Calculated properties

| formula | symmetry | expt. | functional | result |
|---|---|---|---|---|
| TiPtGa | P63/mmc | - | r2SCAN, from the optical spectrum | plasma frequency of the Drude term 3.59 eV |
| AgI2Cl | Cmc21 | - | HSE06 hybrid DFT | calculated Eg^dir 1.74 eV |
| Sn2SiS4 | P2/c | Sn2SiS4 (monoclinic, P21/c): density = 3.869 g/cm³ (X-ray density) | r2SCAN+rVV10 | ρ_calc 3.55 g/cc; decomposition energy ΔEd (compound minus competing phases) 64 meV atom⁻¹; E_coh 4.00 eV/atom |
| OsSb2 | I4/mcm | - | r2SCAN meta-GGA | net magnetic moment μ 0.0 μB/atom |
| AcNiSn | I41md | - | r2SCAN meta-GGA | decomposition energy ΔEd (compound minus competing phases) 20 meV atom⁻¹; DOS(EF) 0.78 per eV per atom |
| TlBiSCl2 | Pnma | - | r2SCAN+rVV10 | ρ_calc 6.11 g/cc; decomposition energy ΔEd (compound minus competing phases) 0 meV atom⁻¹; E_coh 3.11 eV/atom |
| KAg3Se2 | C2/m | - | r2SCAN meta-GGA | net magnetic moment μ 0.0 μB/atom |
| Na2MgP | P4/nmm | - | DFT (PBEsol) | average volume per atom 25 Å3/atom |